Computed values

r2SCAN gives SrPb4Te5 (R-3m) (+0.8% equibiaxial strain in (0001)) a volume of 35.9 Å³ per atom. PET-OMat-S (machine-learned potential) predicts that B7N3P3As (Imm2) (pressure: 4 GPa) has a volume of 9.2 Å³ per atom. PBEsol gives BaLa2Fe (R-3m) a volume of 34.0 Å³ per atom. r2SCAN+D3(BJ) predicts that VW2S3Se3 (Cm) (+3% equibiaxial strain in (100)) has a volume of 19.8 Å³ per atom. HSE06+D3 gives ordered In0.25Al0.625Ga0.125Te0.5S0.5 (Cm) (+1.2% equibiaxial strain in (100)) a volume of 27.8 Å³ per atom. r2SCAN predicts that TiSiC2 (R3m) (R3m configuration, 38% heteroatomic pairs) has a volume of 11.7 Å³ per atom. PET-OMAD-S (machine-learned potential) gives CuGe2As3 (Cc) (at 1 GPa) a volume of 21.5 Å³ per atom. PBEsol predicts that InSbO2 (R-3m) has a volume of 15.9 Å³ per atom.